Computed values

We ran r²SCAN on an O dangling bond (backed by one Ge) with added H near the interface of GeO2 on Ge(111) (5.3 Å into the amorphous GeO2 from interface 2) (remark: one site in one model; a lower structure may be missing; not checked against measurements) and found that its hydrogen binding energy relative to the interstitial 4.7 Å inside amorphous GeO2, with the Fermi level at the germanium valence band maximum (positive if bound) is 2.05 eV, its E_B for H relative to H_i 4.7 Å into a-GeO2 (E_F at Ge midgap, E_B > 0 bound) is 2.05 eV and its H passivation (binding) energy vs. interstitial H at 4.7 Å depth in amorphous GeO2, E_C − E_F = 0 in Ge, positive if bound is 2.05 eV.